Task: estimate the GGA-PBEsol result for rhombohedral zinc metasilicate (ZnSiO$_3$) (space group R32, #155).
Answer: lowest optical phonon frequency at Γ (imaginary shown as negative) 87.36 1/cm

Q: What does rVV10 give for trigonal Ge$_2$Sc$_2$Te$_5$ (space group P$\bar{3}$m1, #164) (+1% uniaxial deformation along [1$\bar{1}$00])?
A: The average transverse strain is -0.250 %.